First-principles data

According to AM05, LiAlTe2 (P-3m1) has a theoretical smallest direct gap of 1.321 eV.